DFT results

* Mn4C (manganese carbide) [Pm-3m]: r²SCAN maximum local magnetic moment 4.33 Bohr magnetons, magnetic polarization J 1.00 T, magnitude of the spin polarization at the Fermi level 22 %, FM stabilisation energy against the most favourable competing order -228 meV per magnetic atom